[rev-vdW-DF2] C2* → 2 C* on the Mo(110) surface (remark: this method missed its lab check): energy barrier for the surface reaction from the adsorbed initial state = 1.78 eV
[DFT-HSE06] freestanding 1T-HfS₂ monolayer with one Cu adatom (remark: a shallow level, mostly set by the cell's size; depends on the cell's size; such values missed their lab check): ε(0/+) − Ev = 1.89 eV, Ec − ε(0/+) = 0.29 eV, position of the +1/0 defect transition level relative to E_vac = -5.17 eV
[optB88-vdW//rev-vdW-DF2] Mo/N-terminated β-Mo₂N(001) with adsorbed MoF₆ (remark: the same calculation in rev-vdW-DF2 missed its lab check on binding energies): ΔG_ads (harmonic approximation, 200 °C, 10 Pa) = -2.79 eV, ΔG_ads (harmonic approximation, 300 °C, 10 Pa) = -2.53 eV, ΔG_ads (harmonic approximation, 400 °C, 10 Pa) = -2.28 eV
[DFT-r2SCAN] amorphous indium gallium zinc oxide with an atomic ratio of In:Ga:Zn = 4:1:1, In atom (bonded to 5 O at 2.05 to 2.46 Å), pristine structure from quench run 2 (remark: such values missed their lab check, which had only other elements; a learned potential made the glass): QCC C_Q for In-115 = 217 MHz, asymmetry parameter of the nuclear quadrupole interaction = 0.87